Crystal & Case & Theory & Remark & Result \\
\hline
amorphous HfO2 with 6.7 F per nm² & Cl atom (bonded to B, and to Hf of the surface; Cl-B 1.87 Å, Cl-surface Hf 3.00 Å) of intact adsorbed BCl3, coverage 0.84 per nm² & PBEsol ΔSCF on r²SCAN+rVV10 geometries & its lab check passed, but had no case like this; one small patch, and a learned potential made the glass; the surface is metastable, as it has a lower form & Cl 2p3/2 BE (vs. E$_{vac}$ of the adsorbate-free surface, one-point calibration to experiment) 204.81 eV \\
(2×2) phase of fcc-site O on Ir(111) at 1/4 ML coverage & Cl atom (bonded to Sn; one of 2 alike) of intact adsorbed SnCl4, coverage = 0.98/nm2 & r²SCAN ΔSCF on r²SCAN+rVV10 geometries & its lab check passed, but had no case like this; at best metastable, as a reacted form is lower & Cl 2p3/2 binding energy (referenced to the Fermi level, calibrated to one measured line) 197.75 eV \\
(010)-oriented β-Ga$_{2}$O$_{3}$ with a hydroxylated surface (terminal OH: 5.8 × 10¹⁴ cm⁻², bridging OH: 5.8 × 10¹⁴ cm⁻²) & Cl atom (in Cl3Ti; bonded to Ti; accepting an H bond from O) of the adsorbed product of the step O-H* + TiCl4 → O-TiCl3* + HCl, coverage = 0.73/nm2 & PBEsol ΔSCF on r²SCAN+rVV10 geometries & its lab check passed, but had no case like this; the product may have lower forms & Cl 2p3/2 BE (vs. E$_{vac}$ of the adsorbate-free surface, one-point calibration to experiment) 203.93 eV \\
α-quartz-type SiO$_{2}$(10$\bar{1}$0) with a vicinal silanol density of 7.6 per nm² & Cl atom (bonded to Al; accepting an H bond from O; one of 2 alike) of intact adsorbed AlCl3, coverage = 0.76/nm2 & r²SCAN ΔSCF on r²SCAN+rVV10 geometries & its lab check passed, but had no case like this & Cl 2p3/2 BE (vs. E$_{vac}$ of the adsorbate-free surface, one-point calibration to experiment) 205.05 eV \\
a-SiO$_{2}$/a-InGaZnO$_{4}$ stack & added Cl atom (bonded to 3 In at 2.57 to 2.67 Å; 1.5 Å into the amorphous InGaZnO4 from the interface) at an O vacancy with added Cl (charge +1; 1.5 Å into the amorphous InGaZnO4 from the interface) in a stack & PBEsol ΔSCF on HSE06 geometries & atoms' shifts narrowly missed their lab check; one small model of the interface & XPS binding energy of Cl 2p3/2 from the valence-band edge of amorphous InGaZnO$_{4}$, with single-line calibration to experiment 198.61 eV \\
bare, distorted (100) surface of cubic TaN & Cl atom (bonded to Si) of intact adsorbed SiCl4, coverage = 0.65/nm2 & RPBE ΔSCF on r²SCAN+rVV10 geometries & its lab check passed, but had no case like this; the thin slab distorts; the surface is metastable, as it has a lower form; partly dissociated, with a bond stretched by over 18%; the slab is probably too thin, so it may be 0.4 eV off; at best metastable, as a reacted form is lower & Cl 2p3/2 binding energy (referenced to the Fermi level, calibrated to one measured line) 199.72 eV \\
clean CoSi$_{2}$(111) with the surface stacking sequence Si/Co/Si & Cl atom (in Cl5W; bonded to W, and to Si of the surface; one of 2 alike) of reacted WCl6 (split into Cl5W (on Co and Si) and Cl (on Si)), coverage = 0.91/nm2 & PBEsol ΔSCF on r²SCAN+rVV10 geometries & its lab check passed, but had no case like this; other products may be lower & Cl 2p3/2 binding energy (referenced to the Fermi level, calibrated to one measured line) 199.02 eV \\
pristine tantalum (110) substrate & Cl atom (in Cl3Hf; bonded to Hf) of the adsorbed product of the step HfCl4 → HfCl3* + Cl*, coverage = 0.81/nm2 & PBEsol ΔSCF on r²SCAN+rVV10 geometries & its lab check passed, but had no case like this; the product may have lower forms; a charge-transfer final state, so the main line may lie higher & Cl 2p3/2 binding energy (referenced to the Fermi level, calibrated to one measured line) 198.88 eV \\
bare α-Al2O3(0001) & Cl atom (in Cl5W; bonded to W; one of 3 alike) of reacted WCl6 (split into Cl5OW (with O from the slab, on Al) and Cl (on Al)), coverage 0.73 per nm² & PBEsol ΔSCF on r²SCAN+rVV10 geometries & its lab check passed, but had no case like this; other products may be lower; less sure, as electrons probably drifted into a level that the hole pulls down & Cl 2p3/2 BE (vs. E$_{vac}$ of the adsorbate-free surface, one-point calibration to experiment) 204.60 eV \\
bare Cu(111) & Cl atom (bonded to 3 Cu of the surface; one of 2 alike) of the adsorbed product of the step WCl4* → WCl3* + Cl* (earlier: WCl5 dissociates at its bond to Cl), coverage 1.14 per nm² & PBEsol ΔSCF on r²SCAN+rVV10 geometries & its lab check passed, but had no case like this; the product may have lower forms & Cl 2p3/2 binding energy (referenced to the Fermi level, calibrated to one measured line) 198.37 eV \\
pristine tungsten (110) substrate & Cl atom (bonded to Al) of intact adsorbed AlCl3, coverage = 0.88/nm2 & RPBE ΔSCF on r²SCAN+rVV10 geometries & its lab check passed, but had no case like this; at best metastable, as a reacted form is lower; a charge-transfer final state, so the main line may lie higher & Cl 2p3/2 binding energy (referenced to the Fermi level, calibrated to one measured line) 198.59 eV \\
Si$_{3}$N$_{4}$(0001) (β phase, NH$_{2}$: 6.0 nm⁻², NH: 6.0 nm⁻²) & Cl atom (in Cl3H5HfN3Ti; bonded to Ti; one of 2 alike) of the adsorbed product of the step Hf-N-H* + TiCl4 → Hf-N-TiCl3* + HCl (earlier: HfCl4 binds at N-H and loses Cl as HCl, then NH3 replaces the grafted group's Cl with NH2, releasing HCl (three times)), coverage = 0.67/nm2 & PBEsol ΔSCF on r²SCAN+rVV10 geometries & its lab check passed, but had no case like this; the product may have lower forms & Cl 2p3/2 BE (vs. E$_{vac}$ of the adsorbate-free surface, one-point calibration to experiment) 201.80 eV \\
pristine p(2×2)-reconstructed Ge(100) with buckled dimers & Cl atom (in Cl3Ti; bonded to Ti; Cl-Ti 2.17 Å) of the adsorbed product of the step TiCl4 → TiCl3* + Cl*, coverage = 0.78/nm2 & r²SCAN ΔSCF on r²SCAN+rVV10 geometries & its lab check passed, but had no case like this; the product may have lower forms; less sure, as electrons probably drifted into a level that the hole pulls down & Cl 2p3/2 BE (vs. E$_{vac}$ of the adsorbate-free surface, one-point calibration to experiment) 203.47 eV \\
bare Au(111) & Cl atom (bonded to 3 Au of the surface) of the adsorbed product of the step SiH2Cl2 → SiH2Cl* + Cl*, coverage 0.86 per nm² & PBEsol ΔSCF on r²SCAN+rVV10 geometries & its lab check passed, but had no case like this; the real surface's full reconstruction is left out; the product may have lower forms & Cl 2p3/2 binding energy (referenced to the Fermi level, calibrated to one measured line) 197.54 eV \\
pristine cobalt (0001) substrate & Cl atom (bonded to Ti, and to 2 Co of the surface; one of 2 alike) of intact adsorbed TiCl4, coverage = 1.19/nm2 & PBEsol ΔSCF on r²SCAN+rVV10 geometries & its lab check passed, but had no case like this & Cl 2p3/2 binding energy (referenced to the Fermi level, calibrated to one measured line) 198.96 eV \\
GaAs(110), with one OH on each top Ga and one H on each top As & Cl atom (in Cl3Ti; bonded to Ti; accepting an H bond from O; one of 3 alike) of the adsorbed product of the step O-H* + TiCl4 → O-TiCl3* + HCl, coverage 0.74 per nm² & HSE06 ΔSCF on r²SCAN+rVV10 geometries & its lab check passed, but had no case like this; the surface is metastable, as it has a lower form; the product may have lower forms & Cl 2p3/2 BE (vs. E$_{vac}$ of the adsorbate-free surface, one-point calibration to experiment) 204.30 eV \\
clean Cu$_{2}$O(111) surface & Cl atom (in ClH2Si; bonded to Si, and to Cu of the surface) of reacted SiH2Cl2 (split into ClH2Si (on Cu and O) and Cl (on Cu)), coverage = 0.81/nm2 & r²SCAN ΔSCF on r²SCAN+rVV10 geometries & its lab check passed, but had no case like this; another termination may be more stable; the surface is metastable, as it has a lower form; includes a rearrangement of the slab; other products may be lower & Cl 2p3/2 BE (vs. E$_{vac}$ of the adsorbate-free surface, one-point calibration to experiment) 205.35 eV \\
clean TiN(100) surface & Cl atom (in Cl4Ta; bonded to Ta, and to Ti of the surface; one of 4 alike) of the adsorbed product of the step TaCl5 → TaCl4* + Cl*, coverage = 0.86/nm2 & RPBE ΔSCF on r²SCAN+rVV10 geometries & its lab check passed, but had no case like this; the product may have lower forms & Cl 2p3/2 binding energy (referenced to the Fermi level, calibrated to one measured line) 199.46 eV \\
a-Al$_{2}$O$_{3}$/a-InGaZnO$_{4}$ stack & added Cl atom (bonded to 2 Al at 2.36 to 2.42 Å with an angle of 109°; 0.3 Å into the amorphous Al2O3 from the interface) at an O vacancy with added 2 Cl (charge 0; 0.4 Å into the amorphous InGaZnO4 from the interface) in a stack & PBEsol ΔSCF on HSE06 geometries & atoms' shifts narrowly missed their lab check; one small model of the interface; includes a wider rearrangement of the stack & core-level Cl 2p3/2 binding energy (on a scale that puts the mean O 1s line of the amorphous Al2O3 at 531 eV, calibrated to one measured line of each element) 198.78 eV \\
clean rutile TiO$_{2}$(110) surface & Cl atom (in ClMoO2; bonded to Mo) of reacted MoO2Cl2 (split into ClMoO2 (on O and Ti) and Cl (on Ti)), coverage = 0.87/nm2 & r²SCAN ΔSCF on r²SCAN+rVV10 geometries & its lab check passed, but had no case like this; other products may be lower & Cl 2p3/2 BE (vs. E$_{vac}$ of the adsorbate-free surface, one-point calibration to experiment) 205.43 eV \\
F-terminated Si(100)-(2×1) (one F per dimer atom) & Cl atom (bonded to Ta; Cl-Ta 2.37 Å; one of 4 alike) of intact adsorbed TaCl5, coverage = 0.85/nm2 & PBEsol ΔSCF on r²SCAN+rVV10 geometries & its lab check passed, but had no case like this & Cl 2p3/2 BE (vs. E$_{vac}$ of the adsorbate-free surface, one-point calibration to experiment) 204.69 eV \\
clean NiSi(010) slab (Miller indices referred to the Pnma cell with b shortest) & Cl atom (bonded to Si of the surface) of reacted WCl5 (split into Cl4W (on Ni and Si) and Cl (on Si)), coverage = 0.89/nm2 & PBEsol ΔSCF on r²SCAN+rVV10 geometries & its lab check passed, but had no case like this; the thin slab distorts; the surface is metastable, as it has a lower form; other products may be lower & Cl 2p3/2 binding energy (referenced to the Fermi level, calibrated to one measured line) 198.59 eV \\
bare InP(110) & Cl atom (in Cl3Si; bonded to Si; one of 3 alike) of reacted SiCl4 (split into Cl3Si (on P) and Cl (on In)), coverage 0.68 per nm² & PBEsol ΔSCF on r²SCAN+rVV10 geometries & its lab check passed, but had no case like this; other products may be lower & Cl 2p3/2 BE (vs. E$_{vac}$ of the adsorbate-free surface, one-point calibration to experiment) 204.98 eV \\
fluorinated bixbyite In2O3(111), with 3.4 bridging F per nm² & Cl atom (bonded to 2 In of the surface) of reacted SiMe3Cl (split into C3H9FSi (with F from the slab, with no bond to the surface) and Cl (on In)), coverage 0.56 per nm² & PBEsol ΔSCF on r²SCAN+rVV10 geometries & its lab check passed, but had no case like this; other products may be lower & Cl 2p3/2 BE (vs. E$_{vac}$ of the adsorbate-free surface, one-point calibration to experiment) 204.09 eV \\